Mg2BaSb2 (P-3m1) / r2SCAN+rVV10 / energy to give off solid Sb 1.88 eV per Sb atom